First-principles data

compound, space group, system, method, theoretical bandgap [eV]
CaGeO3 perovskite, Pnma, "(001) surface, 10.5 Å film", HISS, 4.10